## RuCu$_{3}$Al$_{6}$ (P3m1), strained +2.4% in shear between [1-100] and [0001]
LDA results
density of states within about 0.2 eV of the Fermi level: 0.206 states/eV per atom